DFT results

According to r2SCAN+U, Bi2Fe2O7 in P1 (remark: the magnetic order is undecided) has a net magnetic moment μ of 0.73 μ_B/atom.
According to r²SCAN, Mn2Co3NiSi3 in P6_3/mcm has a net magnetic moment μ of 0.00 μ_B/atom.
At the r²SCAN level, Sc6Si in P2_1 (remark: the magnetic order is undecided) shows a net magnetic moment μ of 0.35 μ_B/atom.
According to r2SCAN+rVV10, Zr2As2Te in Immm has a net magnetic moment μ of 0.00 μ_B/atom.
At the r2SCAN+rVV10 level, Zn4SnO5 in P2_1 shows a net magnetic moment μ of 0.00 μ_B/atom.
According to r²SCAN, InAlSi2S6 in P1 has a net magnetic moment μ of 0.00 μ_B/atom.
According to r2SCAN+U+rVV10, Sn2VO5 in P2_1/c (remark: the magnetic order is undecided) has a net magnetic moment μ of 0.12 μ_B/atom.
According to r²SCAN, Sc4B3Bi in Cm (remark: the magnetic order is undecided) has a net magnetic moment μ of 0.01 μ_B/atom.
According to r²SCAN, Mn3Al2B3 in Cmcm has a net magnetic moment μ of 0.00 μ_B/atom.
According to r²SCAN, Hf9Zr5Ge2O32 in P-42m has a net magnetic moment μ of 0.00 μ_B/atom.
According to r²SCAN, ZrSi2N4 in Pbca has a net magnetic moment μ of 0.00 μ_B/atom.
At the r²SCAN level, MgGa2O2 in I41/amd shows a net magnetic moment μ of 0.00 μ_B/atom.
According to r²SCAN, Al5O3F9 in R-3c has a net magnetic moment μ of 0.00 μ_B/atom.
At the HSE06 level, La2CuTiO6 in Pca2_1 shows a net magnetic moment μ of 0.00 μ_B/atom.
At the r²SCAN level, MgNiFeRuO6 in R3 shows a net magnetic moment μ of 0.00 μ_B/atom.
According to r²SCAN, Ta3N2 in Pmn2_1 has a net magnetic moment μ of 0.00 μ_B/atom.